Calculated properties

[GGA-PBEsol] beta1-Cu3Al, +1% uniaxial strain along [111]: density of states within about 0.2 eV of the Fermi level = 0.267 states/eV per atom, mean Fermi velocity = 11.76 10⁵ m/s, energy relative to the unstrained cell = 0.943 meV/atom, uniaxial stress, positive in tension = 2.646 GPa